Calculated properties

Formula, Symmetry, System, Method, Remark, Result
dissociation of adsorbed (CH₃)₃CNH₂ into adsorbed (CH₃)₃CNH and H on (CH₃)₃CN-precovered Mo(110) (2.9 (CH₃)₃CN per nm²), -, 1.75 nm² cell, harmonic transition-state theory on RPBE//rev-vdW-DF2, "may be too fast, as any rise to the separated fragments isn't counted; the reactant is unbound in this method, so this means little", log10 of the forward rate constant in s⁻¹ at 200 °C 3.9; log10 of the forward rate constant in s⁻¹ at 300 °C 5.5; log10 of the forward rate constant in s⁻¹ at 400 °C 6.6
non-crystalline In–Ga–Zn oxide with [In]:[Ga]:[Zn] = 2:3:1, -, "In atom (bonded to 4 O; 3.41 Å from the defect) at an O vacancy with one H 2.5 Å away (charge -1; as H on metal; the missing O was bonded to 2 In, 1 Ga and 1 Zn; the metals nearest to the vacant site are In at 1.6 Å, Ga at 1.7 Å, Zn at 2.3 Å, In at 2.6 Å and In at 3.5 Å)", LAK on r2SCAN geometries, "such values missed their lab check, which had only other elements; a learned potential made the glass; metals trap two of the electrons, and in HSE06 such forms are almost never as stable as charge +1; the sign means little, as η is near 1", indium-115 quadrupolar coupling C_Q 196 MHz
N2H4 adsorbed on bare bixbyite In2O3(111), -, "coverage 0.56 per nm², intact", HSE06-D3//r2SCAN+rVV10, -, "energy of adsorption, negative when adsorption is favorable -1.44 eV"
diffusion of the pair of substitutional S and a vacancy on Si sites along the coincidence interface of tetragonal WSi2(110) with N-terminated TiN(111), -, "matched at 4:9 surface cells, rotated by 0.2°, TiN strained by 1.2% and 0.4%", PBEsol, the same calculation in r2SCAN missed its lab check; an idealized interface, "activation energy for migration along [1̄11] 2.21 eV; migration energy in the plane, orthogonal to [1̄11] 2.21 eV; lowest-direction migration energy relative to bulk 0.99 eV; migration barrier in the easiest direction minus the bulk's, plus the segregation energy -0.59 eV"
TaCl₅ adsorbed on Si(111)-(1×1)-Cl with monolayer Cl termination of the top Si atoms, -, "coverage 0.87 per nm², intact", r2SCAN+rVV10, -, net QTAIM charge of the adsorbate 0.01 e; vacuum level shift upon adsorption -0.01 eV
cubic CoTi, Pm3̄m, "bound C–vacancy pair, with the vacancy on the Ti site,, C next to 2 Co and 4 Ti, one Co atom moved from its own site to a site of Ti", r2SCAN, "run without spin, though r2SCAN and PBEsol would make the crystal ferromagnetic", "C LVM energy (lowest of 3 modes, fixed host) 75 meV; second-lowest of the three local vibrational mode energies of C (host atoms fixed) 76 meV; vibrational quantum hν of C in a rigid host (stiffest of three modes) 86 meV"
beta-Si3N4, P63/m, "P on Si's site next to interstitial O, net spin 1 μB at charge 0 and 0 μB at charge -1", HISS, "it has rearranged away from the named sites; from an extrapolated curve; such barriers missed their lab check, and real ones can be far lower", "classical h⁺ capture barrier (CCD curve crossing, q_initial = -1) 0.42 eV"
adsorbate-free Rh(111), -, "Pt atom (bonded to 4 C, and to 3 Rh of the surface) of intact adsorbed Pt(MeCp)Me3, coverage 1.01 per nm²", RPBE ΔSCF on r2SCAN+rVV10 geometries, "its lab check passed, but had no case like this; partly dissociated, with a bond stretched by over 18%; its calibration, in a metal, may not carry over; less sure for a transition metal in a compound", Pt 4f7/2 core-level binding energy relative to E_F (calibrated against one experimental peak) 72.36 eV
"thermal ALD of TiSi on Si-terminated TiSi(210) (axes b < c < a) from TiCpCl3, then SiH3Cl", -, "doses: 10 Pa for 2 s then 100 Pa for 10 s, with 5 s purges", a mean-field microkinetic model on RPBE//rev-vdW-DF2 (worse than guessing on published processes), "this model missed its lab check; the model has no sink for the precursor's carbon, so any that stays limits growth; some by-products' volatility is assumed; no growth of TiSi; that may be false, as this functional puts deposition too far uphill", net per-cycle Si growth at 100 °C 0.00 atoms/nm²; net per-cycle Ti growth at 100 °C 0.00 atoms/nm²; net per-cycle Si growth at 200 °C 0.00 atoms/nm²; net per-cycle Ti growth at 200 °C 0.00 atoms/nm²; net per-cycle Si growth at 400 °C 0.030 atoms/nm²; net per-cycle Ti growth at 400 °C 0.015 atoms/nm²
cubic InP, F4̄3m, "B incorporated on the P sublattice (B_P), neutral, 2 unpaired electrons, 1e20 defects/cm³, 300 K, relaxation-time approximation", r2SCAN + T-matrix and Boltzmann transport, "this method missed its lab check; leaves out scattering by the defect's spin or reorientation; rough, as its electronic state depends on the k-points; sensitive to a small gap between the defect's levels", phonon frequency at 50% cumulative lattice thermal conductivity 1.3 THz; phonon mean-free-path threshold below which 50% of heat conduction occurs 280 nm
a-In-Zn-O (cation ratio In:Zn = 1:3), -, "Zn atom (bonded to 4 O at 1.98 to 2.08 Å), defect-free, quenched sample 6", LAK on r2SCAN geometries, such values missed their lab check; a learned potential made the glass, ⁶⁷Zn NMR quadrupolar coupling parameter C_Q 21.4 MHz
a-Ga-Zn-O (cation ratio Ga:Zn = 1:2), -, "O atom (bonded to 2 Ga and 1 Zn; 3.84 Å from the defect) at interstitial H (charge -1; as a hydroxyl; nearest metals Ga at 2.3 Å, Zn at 2.4 Å, Zn at 2.6 Å, Zn at 2.7 Å and Zn at 3.0 Å)", r2SCAN, "not checked against measurements; a learned potential made the glass; metals trap two of the electrons, and in HSE06 such forms are almost never as stable as charge +1; includes a lasting rearrangement of the glass; without the cell's charged background, about 0.2 eV higher per unit of positive charge; with the core hole its sign may differ", initial-state O 1s core-level binding energy shift relative to the O average in the defect-free film 0.36 eV; initial-state O 1s core-level shift (CLS) from the same atom's binding energy in the pristine structure 0.18 eV
CH2C adsorbed on Al-terminated D023-ZrAl3(110), -, -, rev-vdW-DF2, -, minimum adsorbate–surface C–Al distance 1.96 Å; minimum adsorbate–surface C–Zr distance 2.44 Å; length of the C–C bond in the adsorbed state 1.40 Å; intramolecular C–H bond length of the adsorbed species 1.10 Å
amorphous Ga₂O₃, -, "Ga atom (bonded to 6 O; 3.85 Å from the defect) at interstitial H (charge -1; as H on metal; nearest metals Ga at 1.7 Å, Ga at 1.9 Å, Ga at 2.8 Å, Ga at 3.2 Å and Ga at 3.3 Å)", r2SCAN, such values missed their lab check; a learned potential made the glass; usually not the lowest form at this charge, ⁷¹Ga quadrupole coupling C_Q (eQV_zz/h) 19.5 MHz; quadrupolar asymmetry 0.62
clean 4H-SiC (112̄0), -, "surface Si atom (bonded to 3 C, and to Cl of the adsorbate; 0.1 Å below the adsorbate-free surface's top heavy atom) beside intact adsorbed SiMe3Cl, coverage 0.93 per nm²", HSE06 ΔSCF on r2SCAN+rVV10 geometries, "its lab check passed, but had no case like this; at best metastable, as a reacted form is lower", "Si 2p3/2 core-level binding energy (CLBE, from the surface's pre-adsorption vacuum level, aligned to one measured peak) 105.97 eV; Si 2p3/2 BE shift from the substrate signal 0.41 eV"
"single In adatom on bare CoSi2(111), ending in a Si-Co-Si trilayer", -, -, RPBE, the same calculation in r2SCAN+rVV10 missed its lab check on metal adatoms, adatom binding energy relative to the free atom (negative = bound) -2.668 eV
"HfO₂:Se in the polar Pca21 orthorhombic phase, 3.12% anion-site substitution", -, "stress-free, Hf32O62Se2 cell, uniform polarization reversal through the tetragonal structure", r2SCAN+rVV10, this method missed its lab check; the tetragonal structure is distorted; real films switch at far lower fields, "intrinsic coercive field from the maximum slope of the switching path, forward 16.5 MV/cm; homogeneous-switching coercive field from the path's steepest slope, backward 25.0 MV/cm"
"SnSSe/ZrSe₂ heterobilayer, SnSSe top layer (S-Sn-Se from below) offset by 1/6 of the cell's long diagonal from AbC CaB stacking", -, "sites lettered from the bottom, anions in capitals, strained to a common lattice, AbC AbC is at 1/3", r2SCAN+rVV10, not checked against measurements, relative stacking energy (AbC AbC taken as zero) 57.22 meV per unit cell; d_int (distance between the layers' facing atomic planes) 3.429 Å; change in electrostatic potential from the bottom vacuum to the top vacuum 353.2 mV
polar orthorhombic (Pca21) Hf0.5Zr0.5O2 with Zn on 6.25% of the cation sites and W on 6.25% of the cation sites, -, "stress-free, one quasi-random Hf14Zr14Zn2W2O64 cell, uniform polarization reversal through the tetragonal structure", r2SCAN+rVV10, this method missed its lab check; real films switch at far lower fields, "intrinsic coercive field from the maximum slope of the switching path, forward 7.7 MV/cm; homogeneous-switching coercive field from the path's steepest slope, backward 11.4 MV/cm"
"NbBr₅ + HN(CH₃)₂ → Nb(N(CH₃)₂)Br₄ + HBr (protonolysis, gas phase)", -, -, r2SCAN-D4//ωB97X-D3(BJ), the same calculation in ωB97M-V missed its lab check on transition metals' reaction enthalpies, ΔH_rxn at 298 K -2.8 kJ/mol
gaseous ZnH(OH), -, name: hydrido(hydroxo)zinc, binary-encounter-Bethe (BEB) theory on G0W0 levels//ωB97X-D3(BJ), not checked against measurements, electron energy at the peak of the ionisation cross section 100 eV
"Al₂O₃ (amorphous, bare surface)", -, "C atom (in CH3O; bonded to 3 H and O) of reacted MeOH (split into CH3O (on Al) and H (on O)), coverage 0.90 per nm²", HSE06 ΔSCF on r2SCAN+rVV10 geometries, "one small patch, and a learned potential made the glass; other products may be lower", "C 1s core-level binding energy (CLBE, from the surface's pre-adsorption vacuum level, aligned to one measured peak) 291.77 eV"
splitting of surface-bound H₂O₂ into 2 surface-bound OH fragments on iridium(111) with a pre-existing chlorine coverage of 7.8 atoms per nm², -, 1.03 nm² cell, harmonic transition-state theory on rev-vdW-DF2, "this method missed its lab check on clean surfaces' barriers; the layer rearranges into a higher form than its reference, and a lower one may exist; the saddle has no imaginary mode on a rigid slab; the search may have missed a lower arrangement of the layer; the saddle is mainly another motion than the bond's breaking", "log10 of the forward rate constant in s⁻¹ at 200 °C 10.8; log10 of the forward rate constant in s⁻¹ at 300 °C 11.1; log10 of the forward rate constant in s⁻¹ at 400 °C 11.4; log10 k_b (s⁻¹ per site, unit coverages) at 300 °C -5.5"
Ga substituting for Hf near the a-HfO₂/a-InGaZnO₄ interface, -, "5.9 Å into the amorphous HfO2 from interface 2, at a site bonded to 7 O", TASK, one site in one model; a metastable level in HSE06; the glass itself may hold the carrier; involves a charge at which the stack's own anions bond to each other; the same calculation in HSE06 missed its lab check, (+1/0) charge transition level above the VBM of amorphous InGaZnO₄ 0.88 eV
C-type Y₂O₃, -, "Cu incorporated on the Y sublattice (Cu_Y), on the Y site with 6 O neighbours at a mean 2.28 Å, net spin 1 μB at charge -1 and 0 μB at charge -2", HISS, it has rearranged away from the named sites, configuration coordinate displacement ΔQ for the -1/-2 transition 4.63 amu^½ Å; largest atomic displacement between the -1 and -2 charge states 0.51 Å
diffusion of subsurface O toward the W(100) surface, -, "1.2 O atoms/nm², from its most stable site 2.15 to 4.3 Å deep to that up to 2.15 Å deep", BEEF-vdW on rescaled rev-vdW-DF2 geometries, the same calculation in rev-vdW-DF2 missed its lab check, overall electronic energy barrier (w/o ZPVE) 0.10 eV
A-type La₂O₃, -, "defect pair of Hf incorporated on the La sublattice and the O vacancy (Hf_La–V_O), charge -2, spin 3/2, on the O site with 4 La at a mean 2.39 Å, about C3v symmetry, nucleus: La with 7 O at 2.39 to 2.79 Å, 3.87 Å from the atom with the most spin, mean of 3 alike", PBEsol on HSE06 geometries, the ground state is unsure, spin density integrated over the atom's Voronoi cell 0.041 electrons
"the aqueous conversion of [Co(C2H3O2)(OH)(H2O)4]⁺ (octahedral, singlet, ligand bound by 1 carboxyl O) to [Co(C2H3O2)(OH)(H2O)3]⁺ (octahedral, singlet, ligand bound by 2 carboxyl O)", -, "balanced by liquid water; ligand, in any protonation state: acetate", r2SCAN-D4/SMD//B3LYP-D4 with no outer waters, not checked against measurements, standard Gibbs free energy change at 25 °C 9.6 kJ/mol
non-crystalline In–Ga–Zn oxide with [In]:[Ga]:[Zn] = 1:4:1, -, "O atom (bonded to 1 In and 2 Ga; 3.94 Å from the defect) at interstitial H (charge +1; as a hydroxyl; nearest metals Zn at 2.4 Å, Ga at 2.5 Å, Ga at 2.5 Å, In at 2.7 Å and In at 2.8 Å)", LAK on r2SCAN geometries, such values missed their lab check; a learned potential made the glass, ¹⁷O quadrupole coupling constant (C_Q) 5.84 MHz
intact Ge–O bond near the interface between GeO₂ and Ge(001), -, "1.4 Å into the amorphous GeO2 from interface 1, total charge 0, reaction: Ge-O + H2 → Ge-H + H-O", r2SCAN+rVV10, one path at one site in one model; may include a change elsewhere in the stack; not checked against measurements, "E_a (forward) 1.52 eV; activation energy for the reverse reaction, E_a,r 1.68 eV; energy change of the reaction (products minus reactants) -0.16 eV"
C diffusing inward at the Si-terminated C49-TiSi₂(021) surface, -, "axes a < c < b, 1.2 C atoms/nm², from its most stable site on the surface to that up to 2.37 Å deep", r2SCAN+rVV10 on rescaled rev-vdW-DF2 geometries, not checked against measurements; the real surface would probably be partly covered by its own adatoms, overall electronic energy barrier (w/o ZPVE) 1.79 eV
a-In-Ga-O (cation ratio In:Ga = 1:2), -, "O atom (bonded to 3 Ga; 3.52 Å from the defect) at an O vacancy holding one H (charge +1; as H on metal; the missing O was bonded to 1 In and 3 Ga; nearest metals Ga at 1.9 Å, Ga at 1.9 Å, Ga at 2.2 Å, In at 2.3 Å and Ga at 3.4 Å)", r2SCAN, "such values missed their lab check; a learned potential made the glass; the sign means little, as η is near 1", ¹⁷O quadrupole coupling constant (C_Q) -3.35 MHz; quadrupolar asymmetry 0.92